First-principles data

## monoclinic hafnium oxide (No. 14), substitutional S on the O site neighboring substitutional W on the Hf site, charge +1, spin 1/2, on the O site with 4 Hf at a mean 2.20 Å, about C1 symmetry, nucleus: Hf with 7 O at 2.03 to 2.25 Å, 3.27 Å from the atom with the most spin, mean of 2 alike
DD-PBE0 on HSE06 geometries results
remark: hardly checked against measurements for such a metal; the isotropic part lacks core polarization
Hf-177 isotropic HFCC: 9.30 MHz
axial part (A∥ − A$_{iso}$)/2 of the ¹⁷⁷Hf hyperfine tensor: 0.75 MHz